- C32H34N2O2S2 (space group P-1): rVV10 (remark: doubtful: the cell isn't fully relaxed) calculated direct band gap 0.921 eV
- PbBeN2 (space group I-42d), lattice fixed to that of BeGeN2: MACE-MPA-0 (machine-learned potential) bulk modulus K 353 GPa